{"compound": "(001) Gd2 O14 S2 Te2 Zn1 surface", "space_group": "P-1", "system": "terminated by Gd over O", "method": "DFT (r2SCAN)", "vertical relaxation of surface gadolinium (negative towards the centre of the slab) [Å]": -0.51}
{"compound": "(100) As1 Bi2 S2 surface", "space_group": "C2/m", "system": "terminated by Bi over S and As", "method": "r2SCAN+rVV10", "vertical relaxation of surface bismuth (negative towards the centre of the slab) [Å]": -0.23}
{"compound": "(0001) Mo2 O8 Zr1 surface", "space_group": "P-3m1", "system": "terminated by O over Mo", "method": "r2SCAN+rVV10", "vertical relaxation of surface oxygen (negative towards the centre of the slab) [Å]": 0.02}
{"compound": "(10-11) Au1 Ca1 Sb1 surface", "space_group": "P63/mmc", "system": "terminated by a half layer of Ca over Au", "method": "DFT (r2SCAN)", "vertical relaxation of surface calcium (negative towards the centre of the slab) [Å]": -0.65}
{"compound": "(110) B4 Ce2 Ni5 surface", "space_group": "C2/m", "system": "terminated by B over Ni", "method": "DFT (r2SCAN)", "vertical relaxation of surface boron (negative towards the centre of the slab) [Å]": -0.50}
{"compound": "(103) Nd1 Pd2 Si2 surface", "space_group": "I4/mmm", "system": "terminated by Pd over Si", "method": "DFT (r2SCAN)", "vertical relaxation of surface palladium (negative towards the centre of the slab) [Å]": -0.27}
{"compound": "(110) Al4 In3 Sr11 surface", "space_group": "Fm-3m", "system": "terminated by 2 In over 2 Sr and 5 Sr", "method": "DFT (r2SCAN)", "vertical relaxation of surface indium (negative towards the centre of the slab) [Å]": -0.70}
{"compound": "(101) Au1 Fe2 Pd3 surface", "space_group": "P4/mmm", "system": "terminated by FePd over PdAu", "method": "DFT (r2SCAN)", "vertical relaxation of surface palladium (negative towards the centre of the slab) [Å]": -0.15, "vertical relaxation of surface iron (negative towards the centre of the slab) [Å]": -0.28}
{"compound": "(110) Al2 B2 Co3 surface", "space_group": "Cmmm", "system": "terminated by a half layer of Co over Co and B", "method": "DFT (r2SCAN)", "vertical relaxation of surface cobalt (negative towards the centre of the slab) [Å]": -0.04}
{"compound": "C10H18N2O7", "space_group": "Pc", "system": "(010) surface, ending in half a plane of H over HO (out of CHO), H (out of CH), CH, CH (out of CH2), C (out of CH3), H, O, C (out of CON), ON (out of CON), 3 H (out of CH3), H (out of CH2), C (out of CH), C (out of CHO), H, half a plane of H and H", "method": "r2SCAN+rVV10", "vertical relaxation of surface hydrogen (negative towards the centre of the slab) [Å]": -0.21}
{"compound": "(010) Ir1 P1 Sb1 surface", "space_group": "P21/c", "system": "terminated by P over Sb", "method": "DFT (r2SCAN)", "vertical relaxation of surface phosphorus (negative towards the centre of the slab) [Å]": 0.00}
{"compound": "(001) Ba1 Br1 H1 O1 surface", "space_group": "Pnma", "system": "terminated by Br over BaH", "method": "DFT (r2SCAN)", "vertical relaxation of surface bromine (negative towards the centre of the slab) [Å]": -0.07}
{"compound": "(010) Ge4 S1 Te3 surface", "space_group": "P2/c", "system": "terminated by Te over Te and 2 Ge", "method": "r2SCAN+rVV10", "vertical relaxation of surface tellurium (negative towards the centre of the slab) [Å]": 0.07}
{"compound": "LaInWO6", "space_group": "P-31c", "system": "(10-10) surface, ending in In (out of InW) over 2 O, 2 O, W (out of InW) and 2 O", "method": "DFT (r2SCAN)", "vertical relaxation of surface indium (negative towards the centre of the slab) [Å]": -0.24}
{"compound": "(001) Cu1 O1 Se1 Y1 surface", "space_group": "P4/nmm", "system": "terminated by a half layer of Cu over Se", "method": "DFT (r2SCAN)", "vertical relaxation of surface copper (negative towards the centre of the slab) [Å]": -0.91}
{"compound": "YbCuPb", "space_group": "P63/mmc", "system": "(0001) surface, ending in half a plane of Yb over CuPb", "method": "DFT (r2SCAN)", "vertical relaxation of surface ytterbium (negative towards the centre of the slab) [Å]": -0.29}